Computed values

* Be2 I1 P1 in R3m, two-dimensional structure, layer count 2: LDA (remark: doubtful) ionisation energy 5.4 eV
* Mo1 Nb1 W1 in Cmcm, (001) surface, thickness t = 6.8 Å: GGA-PBE avg. NN distance r_NN 2.713 Å, slab thickness between the outermost nuclei 4.534 Å, minimum interatomic distance 2.676 Å
* Al4 Cu1 Ti1 in P4/nmm: EAM (force field) (remark: doubtful: it relaxed to a cell whose proportions differ from the given one's by over 8%) atomic volume 19 Å³/atom
* Cs2Sn4Cl5Br5 in Cm: LDA atomic volume 29 Å³/atom
* Ga1 N1, (10-10) surface, thickness t = 8.3 Å: r²SCAN (remark: doubtful: it includes the strain energy of another functional's geometry) surface energy per unit area 1.9 J/m2
* LiNiCdIn in F-43m, (110) surface, 4.5 Å film: GGA-PBEsol (remark: doubtful: it includes the strain energy of another functional's geometry) surface energy per unit area 0.9 J/m2
* Pb3 S2 Se1 in Immm: GGA-PBEsol softest optical mode frequency at q = 0 (negative if unstable) 31.16 cm-1
* ordered Hf0.5Zr0.5SnS4 in Pm, two-dimensional structure, layer count 2: LDA ionisation energy 6.7 eV
* F6 Rb1 Sb1 in R-3, (11-20) surface, thickness t = 15.5 Å: LDA (remark: doubtful: it includes the strain energy of another functional's geometry) surface energy per unit area 0.2 J/m2
* CoAuIn2Al2 in R-3m, (11-20) surface, 8.4 Å film: GGA-PBE avg. NN distance r_NN 2.505 Å, slab thickness between the outermost nuclei 6.509 Å, minimum interatomic distance 2.356 Å
* Mo1 Ru1 V2 in Fm-3m: r²SCAN unit-cell parameter a 6.046 Å, density ρ 8.985 g/cc, avg. NN distance r_NN 2.618 Å, minimum interatomic distance 2.618 Å
* ordered Mg0.5Zn0.5O in R-3m, N_O, 1-in-14 replacement: GGA-PBEsol net magnetic moment of the simulation cell (spin only) 1 Bohr magnetons, maximum local spin moment 0.370 Bohr magnetons
* Suzuki-type Li6MgCl8, V_Cl[0] (6-fold site), 30-site supercell, all Δμ = 0 relative to the elemental phases: GGA-PBEsol defect formation energy 4.6 eV
* α-Ga2O3, Sn_Ga, 1-in-16 replacement: GGA-PBE (remark: doubtful: it includes the strain energy of another functional's geometry) energy of substitution 2.3 eV
* Fe5 Ni1 in Cmmm, (010) surface, thickness t = 5.9 Å: GGA-PBEsol work function Φ 5.0 eV
* NiSi2 in Fm-3m, (111) surface, 6.2 Å film: LDA density of states within about 0.2 eV of the Fermi energy 0.441 states/eV per atom
* Co1 Pd1 in R-3m: EAM (force field) atomic volume 13 Å³/atom
* Ba1 O9 Sn2 Sr2 Ti1 in P-3m1: GGA-PBE E_form -2.5 eV per atom
* Br1 Cl1 V1 in Cm, Se_Br, 1-in-12 replacement: r2SCAN+D3(BJ) net magnetic moment of the simulation cell (spin only) 1 Bohr magnetons, maximum local spin moment 2.431 Bohr magnetons
* NbTiO4 in Cmmm, (100) surface, 6.6 Å film: SevenNet-l3i5 (machine-learned potential) surface energy per unit area 0.6 J/m2
* ordered Si0.125Ge0.875 in P-43m: r²SCAN transverse elastic wave velocity in the polycrystal 3.386 km/s, Debye temperature (elastic) 394.0 K
* B4 MgO, (10-10) surface, thickness t = 11.5 Å: HSE06@PBE EA 2.4 eV [experimental value: MgO (Fm-3m): electron affinity 0.85 eV]
* ordered YTa0.5Nb0.5O4 in C2, H_i[0], 24-site supercell, all Δμ = 0 relative to the elemental phases: SCAN (remark: doubtful: it includes the strain energy of another functional's geometry) defect formation energy 1.5 eV
* Hf2TiN3 in Immm, (010) surface, 6.7 Å film: r2SCAN+rVV10 work function Φ 2.3 eV